{"formula": "out-diffusion of hydrogen at the (0001) face of titanium", "case": "1.9 at./nm² of H, subsurface-to-surface migration between the most stable sites, starting depth up to 2.15 Å, not corrected for tunneling", "xc": "RPBE + harmonic transition-state theory on rescaled rev-vdW-DF2 geometries and vibrations", "remark": "the same calculation in rev-vdW-DF2 missed its lab check; magnetic, but relaxed without spin", "rate constant at 200 °C expressed as log₁₀(k/s⁻¹)": 9.2, "rate constant at 300 °C expressed as log₁₀(k/s⁻¹)": 9.9, "rate constant at 400 °C expressed as log₁₀(k/s⁻¹)": 10.4}
{"formula": "Y2O3 glass", "case": "reaction Y-O + NH3 → Y-NH2 + H-O of one molecule with one Y-O bond, reacting bond 2.33 Å, picked for a low product, attacked Y CN(O) = 7, leaving O CN(Y) = 4, angles to the bond 103°/132°/139°", "xc": "transition-state theory on r²SCAN+rVV10", "remark": "not checked against measurements; a learned potential made the glass; other bonds change too; may be several orders of magnitude too high; the search is unsure in glasses with a metal; no tunnelling or back reaction", "log10 of the first-order rate constant in s⁻¹ at 25 °C for a molecule adjacent to the bond": 10.2}
{"formula": "inward diffusion of O at the Ir(100) surface", "case": "1.7 O atoms/nm², from its most stable site on the surface to that up to 2.15 Å deep", "xc": "r²SCAN+rVV10 + harmonic transition-state theory on rescaled rev-vdW-DF2 geometries and vibrations", "remark": "the same calculation in rev-vdW-DF2 missed its lab check; the real surface reconstructs, unlike this one", "rate constant at 200 °C expressed as log₁₀(k/s⁻¹)": -23.8, "rate constant at 300 °C expressed as log₁₀(k/s⁻¹)": -17.4, "rate constant at 400 °C expressed as log₁₀(k/s⁻¹)": -13.0}
{"formula": "diffusion of subsurface F toward the stepped Rh(211) surface", "case": "fluorine at 1.4 atoms/nm², resurfacing from the most favorable site at most 2.15 Å deep to the most favorable surface site", "xc": "RPBE + harmonic transition-state theory on rescaled rev-vdW-DF2 geometries and vibrations", "remark": "not checked against measurements; a host atom moved far off its site; the saddle leads to a state with a displaced host atom; almost no barrier, so only a formal rate", "rate constant at 200 °C expressed as log₁₀(k/s⁻¹)": 12.7, "rate constant at 300 °C expressed as log₁₀(k/s⁻¹)": 12.7, "rate constant at 400 °C expressed as log₁₀(k/s⁻¹)": 12.7}